| compound | space group | theory | largest local magnetic moment (spin contribution) [μ_B] |
|---|---|---|---|
| CoRuSi2 | P21 | WC | 0.444 |